Calculated properties

HSE06-D3(BJ)//r²SCAN+rVV10 predicts that the reaction O-AlEt2* + H2O2 → O-AlEt(OOH)* + C2H6 (co-reactant's ligand exchange; following O-H* + AlEt3 → O-AlEt2* + C2H6; the grafted Al is bonded to one O and one OH of the surface) on α-cristobalite SiO2(101) with 4.9 single silanols per nm² (1.63 nm² cell) (remark: r2SCAN+rVV10 missed its lab check on barriers) has an Ea (from the adsorbed state) of 0.83 eV, a ΔETS (vs. separated reactants) of -0.06 eV and an E(TS) − E(adsorbed products) of 1.22 eV.